| crystal | symmetry | system | functional | remark | result |
|---|---|---|---|---|---|
| the reaction Mo(CH2CHCH2)Cp(CO)* → MoCp(CO)* + CH2CHCH2* on Mo(110) | - | - | rev-vdW-DF2 | this method puts whole depositions too far uphill; close to its periodic image, so may depend on the cell's size | reaction energy with each species adsorbed separately -0.55 eV |
| O(2×2)/Ru(0001) surface with hcp-site O at 1/4 ML coverage | - | Hf atom (in Cl3Hf; bonded to 3 Cl, and to O and Ru of the surface) of the adsorbed product of the step HfCl4 → HfCl3* + Cl*, surface coverage 0.99 nm⁻² | PBEsol ΔSCF on r2SCAN+rVV10 geometries | its lab check passed, but had no case like this; its calibration, in a metal, may not carry over; the product may have lower forms; less sure for a transition metal in a compound | binding energy E_b of the hafnium 4f7/2 level with respect to the Fermi energy after calibration to one experimental line 15.40 eV |
| fragmentation of Ir(211)-bound SiHOC(CF3)(CHC(CF3)(O)) into SiH and hexafluoroacetylacetonate (hfac) adsorbates | - | hfac: hexafluoroacetylacetonate | optB88-vdW//rev-vdW-DF2 | the same calculation in rev-vdW-DF2 missed its lab check | barrier height from the adsorbed reactant to the transition state 0.65 eV |
| bare Si(100), with buckled dimers (p(2×2)) | - | C atom (bonded to 2 H and C, and to Si of the surface; one of 2 alike) of intact adsorbed C2H4, coverage 0.85 per nm² | r2SCAN ΔSCF on r2SCAN+rVV10 geometries | not checked against measurements | C 1s CLS vs. the C site with 2 H and one C as bonded neighbors in gas-phase C2H4 -1.97 eV; C 1s BE shift due to initial-state effects (ref. C bound to 2 H and C in C2H4 vapour) 0.70 eV; relaxation contribution to the C 1s chemical shift, referenced to carbon bonded to 2 H and one C in the free C2H4 molecule -2.67 eV |
| α-cristobalite SiO2(101) surface with 4.9 single silanol groups per nm² | - | band of the bend of OH bonded to Si (the lower in wavenumber of 2 such; one mode per cell) at the reacting site before the step O-Hf(C5H5)(NMe2)2* → O-HfH(C5H5)(NMe2)* + MeN=CH2 (earlier: HfCp(NMe2)3 binds at O-H and loses NMe2 as HNMe2), 1.6 nm² supercell | rev-vdW-DF2 | such values missed their lab check in r2SCAN+rVV10 | wave number (harmonic) 1035 cm⁻¹ |
| non-crystalline InGaZnO4 | - | O atom (bonded to 2 In and 1 Ga; 3.03 Å from the defect) at an O vacancy (charge +2; the missing O was bonded to 2 In and 2 Ga; nearest metals Ga at 2.2 Å, In at 2.3 Å, Ga at 2.3 Å, In at 2.7 Å and Zn at 3.0 Å) | HSE06 on r2SCAN geometries | such values missed their lab check; a learned potential made the glass; includes a lasting rearrangement of the glass | electric quadrupole coupling constant C_Q of the O-17 nucleus 4.59 MHz |
| antiperovskite Sc3AlC | - | DFT-r2SCAN optimised crystal structure | PBEsol + Boltzmann transport with a constant relaxation time | the same calculation in r2SCAN missed its lab check on Hall coefficients for a constant mean free path; its Fermi surface is small, so slight doping could change this greatly | ordinary Hall coefficient for ω_cτ ≪ 1 at 295 K (R_H < 0 for electrons) -243 ×10⁻¹⁰ m³/C |
| 4H-silicon carbide | - | O_C defect, at the h site of C, total magnetic moment 0 μ_B for q = +2 and 1 μ_B for q = +1 | HSE06 | such energies were too low in their lab check | classical (Franck-Condon) emission energy for radiative electron capture at charge +2 0.61 eV; vertical photoionisation energy for electron release from charge state +1 1.70 eV; photon energy of vertical emission on hole capture at charge +1, if radiative 1.44 eV; vertical optical transition energy for hole ionization at q = +2 2.54 eV |
| the gas-phase reaction Hf(CH3O)(MeCp)2(CH3) + SiH3NHSiH3 → Hf(N(SiH3)2)(CH3O)(MeCp)2 + CH4 | - | second reactant: a molecular model of an imide bridge; surface modeled: silicon nitride | transition-state theory with Eckart tunneling on r2SCAN-D4//ωB97X-D3(BJ) | not checked against measurements | log10(k_∞/cm³ molecule⁻¹ s⁻¹) at 100 °C -29.3; log10(k_∞/cm³ molecule⁻¹ s⁻¹) at 200 °C -27.0; log10(k_∞/cm³ molecule⁻¹ s⁻¹) at 300 °C -25.4; log10(k_∞/cm³ molecule⁻¹ s⁻¹) at 400 °C -24.2 |
| amorphous Al2O3 surface with an OH density of 7.2 nm⁻² | - | reaction Mo(C6H6)2 → Mo(C6H6)* + C6H6 at a full inhibitor layer of bis(dimethylamino)dimethylsilane (bound by SiMe2(NMe2)2 + H* → SiC4H12N* + C2H7N; 1.8 per nm²), 1.11 nm² slab cell, gas phase at 10 Pa | transition-state theory on rev-vdW-DF2//r2SCAN+rVV10 | not checked against measurements; a structure isn't fully relaxed; from a constrained structure, not a true saddle; one patch of a glass that a learned potential made; the slab has a lower form; with estimated vibrations | common logarithm of the net per-site reaction rate in s⁻¹ at 150 °C, competition from other reactions ignored -23.3; common logarithm of the net per-site reaction rate in s⁻¹ at 250 °C, competition from other reactions ignored -18.2; common logarithm of the net per-site reaction rate in s⁻¹ at 350 °C, competition from other reactions ignored -14.7 |
| Ga1 Li2 Pt1 | F-43m | DFT-r2SCAN optimised crystal structure | HSE06 | - | product of bulk resistivity and electron mean free path, ρ₀λ, for constant mean free path 8.50 ×10⁻¹⁶ Ω m² |
| monoclinic hafnium oxide | P2_1/c | H_i-La_Hf complex, charge -1, spin 1/2, about C1 symmetry, nucleus: O with 4 Hf at 2.12 to 2.22 Å, 2.15 Å from the atom with the most spin | DD-PBE0 on HSE06 geometries | this charge is never the stable one | isotropic ¹⁷O HFCC -2.20 MHz; axial component of the ¹⁷O hyperfine tensor, (A∥ − A_iso)/2 -3.32 MHz; e²qQ/h for ¹⁷O -0.96 MHz; net spin within the atom's Voronoi cell 0.048 electrons |
| clean W(110) surface | - | reaction Hf(NMe2)4 → Hf(NMe2)3* + NMe2* (Hf(NMe2)4 = tetrakis(dimethylamido)hafnium) at a full inhibitor layer of hexanethiol (bound by HexSH → C6H13S* + ½ H2; 6.1 per nm²), 1.48 nm² slab cell, gas phase at 10 Pa | transition-state theory on r2SCAN+rVV10 | not checked against measurements; from a constrained structure, not a true saddle; the inhibitors move aside, over an unknown barrier; with estimated vibrations | log10 of the prefactor of the reaction from the adsorbed state in s⁻¹ at 250 °C 8.2; base-10 logarithm of the unimolecular rate constant from the adsorbed state in s⁻¹ at 250 °C -111.7 |
| Al3 Y1 | P6_3/mmc | no deviation from stoichiometry | r2SCAN + transition-state theory with r2SCAN vibrations | this method missed its lab check on diffusion in compounds; a lower path may exist | activation energy for net-transport (non-tracer) diffusion of Y along the c axis at 300 °C 5.13 eV; log₁₀(D_c / cm² s⁻¹) for net Y transport at 100 °C (non-tracer) -66.9; log₁₀(D_c / cm² s⁻¹) for net Y transport at 300 °C (non-tracer) -42.8; log₁₀(D_c / cm² s⁻¹) for net Y transport at 400 °C (non-tracer) -36.1; c-axis diffusion prefactor D_0 for net mass transport of Y (non-tracer) 200 cm²/s; activation volume ΔV* of the net-transport diffusion coefficient of Y along c (not the tracer coefficient) 0.64 atomic volumes |
| gas-phase oxidative addition Pt(CH3)2(cod) + H2 → PtH2(CH3)2(cod) | - | cod: 1,5-cyclooctadiene | transition-state theory with Eckart tunneling on PBE0-D3(BJ)//ωB97X-D3(BJ) | the same calculation in ωB97M-V missed its lab check on rates; may be far slower at low pressure | log10(k_∞/cm³ molecule⁻¹ s⁻¹) at 100 °C -26.4; log10(k_∞/cm³ molecule⁻¹ s⁻¹) at 200 °C -23.5; log10(k_∞/cm³ molecule⁻¹ s⁻¹) at 300 °C -21.5; log10(k_∞/cm³ molecule⁻¹ s⁻¹) at 400 °C -20.1 |
| amorphous multicomponent oxide with In, Ga and Zn cations in a mole ratio of 2:1:2 | - | O atom (bonded to 1 In and 3 Zn; 3.81 Å from the defect) at an O vacancy holding one H (charge -1; as H on metal; the missing O was bonded to 2 In and 2 Zn; nearest metals In at 2.2 Å, In at 2.2 Å, Zn at 2.5 Å, Zn at 2.9 Å and Zn at 3.0 Å) | r2SCAN | such values missed their lab check; a learned potential made the glass; it may ionize in a larger cell; metals trap two of the electrons, and in HSE06 such forms are almost never as stable as charge +1; includes a lasting rearrangement of the glass | electric quadrupole coupling constant C_Q of the O-17 nucleus 1.30 MHz; quadrupolar asymmetry parameter η_Q 0.11 |